ruthenium osmium oxide RuOs2O6 (space group #60) by r2SCAN+DMFT at 600 K -> DMFT magnetic-ion character of the band-edge states (lesser of the two edge values, 0 if there is no gap or a broad band defines it) 0.00 %, quasi-particle weight from dynamical mean-field theory 0.91
Ru8MnTi3Zr12O4 (space group #166), double counting: fixed, bands: r2scan, kelvin: 600 by r2SCAN+DMFT at 600 K with a fixed double counting -> DMFT magnetic-ion character of the band-edge states (lesser of the two edge values, 0 if there is no gap or a broad band defines it) 0.00 %
Ti2Mo3Mn6In (space group Immm), double counting: fixed, bands: pbesol, kelvin: 600 by PBEsol+DMFT at 600 K with a fixed double counting -> DMFT magnetic-ion character of the band-edge states (lesser of the two edge values, 0 if there is no gap or a broad band defines it) 0.00 %
scandium zirconium iron germanide ScZrFe3Ge (space group #186), double counting: fixed, bands: pbesol, kelvin: 600 by PBEsol+DMFT at 600 K with a fixed double counting -> DMFT magnetic-ion character of the band-edge states (lesser of the two edge values, 0 if there is no gap or a broad band defines it) 0.00 %